Computed values

## C28H16N4O2S2 [P-1]
r2SCAN+rVV10 results
electron effective mass for density of states calculations: 2.3 m0
effective density of states in the conduction band at 300 K: 8.7e+19 per cm³
energy difference between the first and second conduction bands: 2.42 eV
hole effective mass: 3.7 m0
effective hole mass for density of states calculations: 8.7 m0
effective DOS Nv (T = 300 K): 6.4e+20 per cm³

## Ag1 O8 V3 [P2_1/m]
r²SCAN results
electron effective mass for density of states calculations: 5.3 m0
effective density of states in the conduction band at 300 K: 3.1e+20 per cm³
energy difference between the first and second conduction bands: 0.01 eV
hole effective mass: 7.0 m0
effective hole mass for density of states calculations: 12 m0
effective DOS Nv (T = 300 K): 1e+21 per cm³

## Br2 Cs1 H1 [I4/mcm]
r2SCAN+rVV10 results
electron effective mass for density of states calculations: 0.39 m0
effective density of states in the conduction band at 300 K: 6e+18 per cm³
energy difference between the first and second conduction bands: 0.60 eV
hole effective mass: 1.7 m0
effective hole mass for density of states calculations: 6.1 m0
effective DOS Nv (T = 300 K): 3.7e+20 per cm³

## Gd1 O6 Y3 [C2]
r²SCAN results
electron effective mass for density of states calculations: 0.60 m0
effective density of states in the conduction band at 300 K: 1.2e+19 per cm³
energy separation to the next conduction band of the same spin: 0.34 eV
energy of the opposite-spin conduction band minimum above the CBM: 0.00 eV
hole effective mass: 6.0 m0
effective hole mass for density of states calculations: 6.6 m0